When a Zn atom (neighbours O at 1.94, 1.94, 1.99 and 2.15 Å; nearest metal Ga at 2.98 Å) in amorphous mixed oxide of indium, gallium and zinc in the atomic proportions 1:3:2 (defect-free, quenched sample 8) is calculated with r2SCAN ΔSCF (remark: not checked against measurements; a learned potential made the glass), the Zn 2p core-level binding energy shift relative to the Zn average in the defect-free film is 0.10 eV.
We ran r2SCAN ΔSCF on a Zn atom (neighbours O at 2.00, 2.01, 2.03, 2.08 and 2.31 Å; nearest metal Zn at 2.88 Å) in amorphous mixed oxide of indium, gallium and zinc in the atomic proportions 1:4:1 (defect-free, quenched sample 3) (remark: not checked against measurements; a learned potential made the glass) and found that its Zn 2p core-level binding energy shift relative to the Zn average in the defect-free film is 0.08 eV.
When a Zn atom (neighbours O at 1.90, 1.90 and 2.00 Å; H at 1.63 Å; nearest metal Zn at 2.82 Å; 1.63 Å from the defect) at interstitial H (charge -1; as H on metal; nearest metals Zn at 1.6 Å, Zn at 1.7 Å, Zn at 2.8 Å, Zn at 2.8 Å and Ga at 2.9 Å) in amorphous mixed oxide of indium, gallium and zinc in the atomic proportions 1:3:6 is calculated with HSE06 ΔSCF on r2SCAN geometries (remark: not checked against measurements; a learned potential made the glass; usually not the lowest form at this charge; includes a lasting rearrangement of the glass; without the cell's charged background, about 0.2 eV higher per unit of positive charge), the Zn 2p core-level binding energy shift relative to the Zn average in the defect-free film is -0.33 eV.
When a Zn atom (neighbours O at 1.95, 1.96, 1.97 and 2.05 Å; nearest metal Zn at 3.03 Å) in amorphous InZnO_x (In/Zn = 1/1) (defect-free, quenched sample 7) is calculated with r2SCAN ΔSCF (remark: not checked against measurements; a learned potential made the glass), the Zn 2p core-level binding energy shift relative to the Zn average in the defect-free film is -0.02 eV.
We ran PBEsol ΔSCF on HSE06 geometries on a Zn atom (bonded to 2 O at 1.95 to 1.97 Å and 1 Ga at 2.40 Å; 1.6 Å from the defect's centre; 0.6 Å into the amorphous InGaZn4O7 from the interface) at an O vacancy (charge 0; 2.0 Å into the amorphous InGaZn4O7 from the interface) in a stack of bilayer of a-HfO$_{2}$ on top of a-InGaZn$_{4}$O$_{7}$ (remark: atoms' shifts narrowly missed their lab check; one small model of the interface; includes a wider rearrangement of the stack; atoms move off their sites) and found that its Zn 2p CLS vs. mean BE inside defect-free a-InGaZn$_{4}$O$_{7}$ is 0.21 eV, its initial-state component of the Zn 2p binding-energy shift, referenced to the average peak position inside the pristine a-InGaZn$_{4}$O$_{7}$ is 0.83 eV and its final-state relaxation component of the zinc 2p photoemission shift from the average line inside the amorphous InGaZn$_{4}$O$_{7}$ before the defect is introduced is -0.62 eV.
When a Zn atom (neighbours O at 1.93, 1.99, 2.15 and 2.38 Å; H at 1.68 Å; nearest metal Zn at 2.62 Å; 1.68 Å from the defect) at an O vacancy holding two H (charge 0; as two H on metals; the missing O was bonded to 2 In and 2 Zn; nearest metals In at 2.1 Å, Zn at 2.2 Å, Zn at 2.4 Å, In at 2.8 Å and Zn at 3.0 Å) in amorphous InZnO_x (In/Zn = 1/2) is calculated with LAK ΔSCF on r2SCAN geometries (remark: not checked against measurements; a learned potential made the glass; includes a lasting rearrangement of the glass), the Zn 2p core-level binding energy shift relative to the Zn average in the defect-free film is 0.20 eV.
We ran LAK ΔSCF on r2SCAN geometries on the nearest metal to an H on metal at an O vacancy holding one H (charge +1) in amorphous In-Zn oxide (In:Zn = 2:1) (remark: not checked against measurements; a learned potential made the glass; without the cell's charged background, about 0.2 eV higher per unit of positive charge; some sites include a lasting rearrangement of the glass) and found that its mean Zn 2p core-level binding-energy shift over 7 Zn sites (relative to the Zn mean in the defect-free film) is 0.35 eV, its ΔE$_{B}$(Zn 2p) relative to the Zn average in the defect-free film (minimum of 7 Zn sites) is 0.00 eV and its shift in Zn 2p core-electron binding energy (ΔCEBE) from the Zn average of the film without defects, maximum of 7 zinc sites is 0.87 eV.
When a Zn atom (neighbours O at 1.80, 1.86 and 2.05 Å; nearest metal Zn at 3.01 Å; 2.32 Å from the defect) at an O vacancy (charge +2; the missing O was bonded to 1 In and 3 Zn; nearest metals Zn at 2.3 Å, Zn at 2.3 Å, Zn at 2.5 Å, In at 2.5 Å and Zn at 3.1 Å) in amorphous InZnO_x (In/Zn = 1/3) is calculated with r2SCAN ΔSCF (remark: not checked against measurements; a learned potential made the glass; includes a lasting rearrangement of the glass; without the cell's charged background, about 0.2 eV higher per unit of positive charge), the Zn 2p core-level binding energy shift relative to the Zn average in the defect-free film is 0.52 eV.
We ran HSE06 ΔSCF on r2SCAN geometries on a Zn atom (neighbours O at 1.94, 1.98 and 2.16 Å; H at 1.60 Å; nearest metal Zn at 2.86 Å; 1.6 Å from the defect) at an O vacancy with one H 2.8 Å away (charge -1; as H on metal; the missing O was bonded to 2 Ga and 2 Zn; the metals nearest to the vacant site are Ga at 1.5 Å, Ga at 1.6 Å, Zn at 2.5 Å, Zn at 2.8 Å and Ga at 3.6 Å) in low-density amorphous InGaZnO$_{4}$ (5.24 g/cm³) (remark: not checked against measurements; a learned potential made the glass; metals trap two of the electrons, and in HSE06 such forms are almost never as stable as charge +1; without the cell's charged background, about 0.2 eV higher per unit of positive charge) and found that its Zn 2p core-level binding energy shift relative to the Zn average in the defect-free film is -0.58 eV.
When a Zn atom (neighbours O at 1.92, 1.95, 2.05 and 2.12 Å; nearest metal Zn at 2.80 Å; 2.23 Å from the defect) at interstitial H (charge +1; as a hydroxyl; nearest metals Zn at 2.2 Å, In at 2.5 Å, Zn at 2.5 Å, In at 2.5 Å and In at 2.6 Å) in amorphous mixed oxide of indium, gallium and zinc in the atomic proportions 5:1:6 is calculated with r2SCAN ΔSCF (remark: not checked against measurements; a learned potential made the glass; without the cell's charged background, about 0.2 eV higher per unit of positive charge), the Zn 2p core-level binding energy shift relative to the Zn average in the defect-free film is 0.41 eV.
When a Zn atom (neighbours O at 1.92, 1.96, 2.06, 2.23 and 2.23 Å; nearest metal Ga at 2.92 Å) in amorphous mixed oxide of indium, gallium and zinc in the atomic proportions 3:1:1 (defect-free, quenched sample 7) is calculated with LAK ΔSCF on r2SCAN geometries (remark: not checked against measurements; a learned potential made the glass), the Zn 2p core-level binding energy shift relative to the Zn average in the defect-free film is 0.30 eV.
We ran LAK ΔSCF on r2SCAN geometries on a Zn atom (with a share of the trapped electrons; neighbours O at 1.99, 2.15 and 2.15 Å; nearest metal Zn at 2.42 Å; 1.63 Å from the defect) at an O vacancy (charge 0; the missing O was bonded to 1 Ga and 2 Zn; nearest metals Zn at 1.6 Å, Zn at 1.6 Å, Ga at 2.4 Å, Zn at 2.7 Å and Zn at 2.8 Å) in amorphous GaZnO_x (Ga/Zn = 1/5) (remark: not checked against measurements; a learned potential made the glass) and found that its Zn 2p core-level binding energy shift relative to the Zn average in the defect-free film is -0.16 eV.
We ran LAK ΔSCF on r2SCAN geometries on a Zn atom (neighbours O at 1.92, 2.01 and 2.02 Å; H at 1.74 Å; nearest metal Zn at 2.60 Å; 1.74 Å from the defect) at an O vacancy holding one H (charge -1; as H on metal; the missing O was bonded to 1 Ga and 3 Zn; nearest metals Zn at 1.3 Å, Ga at 1.7 Å, Zn at 2.0 Å, Zn at 2.1 Å and Zn at 3.2 Å) in amorphous GaZnO_x (Ga/Zn = 1/2) (remark: not checked against measurements; a learned potential made the glass; it may ionize in a larger cell; metals trap two of the electrons, and in HSE06 such forms are almost never as stable as charge +1; without the cell's charged background, about 0.2 eV higher per unit of positive charge) and found that its Zn 2p core-level binding energy shift relative to the Zn average in the defect-free film is -0.21 eV.
When a Zn atom (with a share of the trapped electrons; neighbours O at 1.99 and 2.04 Å; nearest metal Zn at 2.38 Å; 2.75 Å from the defect) at interstitial H (charge -1; as a hydroxyl; nearest metals Ga at 2.4 Å, Zn at 2.6 Å, Zn at 2.7 Å, Zn at 3.1 Å and Ga at 3.2 Å) in amorphous GaZnO_x (Ga/Zn = 2/1) is calculated with r2SCAN ΔSCF (remark: not checked against measurements; a learned potential made the glass; metals trap two of the electrons; without the cell's charged background, about 0.2 eV higher per unit of positive charge), the Zn 2p core-level binding energy shift relative to the Zn average in the defect-free film is 0.05 eV.
We ran HSE06 ΔSCF on r2SCAN geometries on a Zn atom (neighbours O at 1.98, 1.98, 2.00 and 2.01 Å; nearest metal Ga at 2.79 Å) in amorphous mixed oxide of indium, gallium and zinc in the atomic proportions 1:2:1 (defect-free, quenched sample 6) (remark: not checked against measurements; a learned potential made the glass) and found that its Zn 2p core-level binding energy shift relative to the Zn average in the defect-free film is 0.02 eV.